First-principles data

When nitrogen substituting for silicon with added hydrogen close to the interface between Si4O5N2 and Si(001) (7.3 Å into the Si from interface 1) is calculated with r2SCAN meta-GGA (remark: one site in one model; the passivant doesn't stay bonded at the defect; not checked against measurements), the energy released on trapping interstitial hydrogen from 5.5 Å inside the silicon (positive if bound, Fermi energy at the silicon valence band top) is 1.47 eV, the energy released on capture of an interstitial H atom from 5.5 Å inside the Si with the Fermi level midway between the VBM and CBM of Si is 1.85 eV and the E_bind w.r.t. interstitial H lying 5.5 Å into the Si (εF = E_CBM of Si, positive if exothermic) is 1.83 eV.